First-principles data

According to r2SCAN+rVV10, Ta(110) on top of C-terminated Ti<sub>3</sub>AlC(111) has a work of separation of 5.41 J/m², a work of adhesion (at most twice the metal's surface energy) of 5.41 J/m², a contact angle of 27 degrees and a spacing of 1.23 Å. According to r2SCAN+rVV10 with HSE06 band edges, Fm-3m PbF2(110) on Fd-3m Co3O4(110) has a valence offset (film less substrate) of -1.43 eV.